Calculated properties

* NaMn3Cl8 in C2/m, no. 12: r2SCAN+rVV10 formation energy per atom -1.64 eV atom⁻¹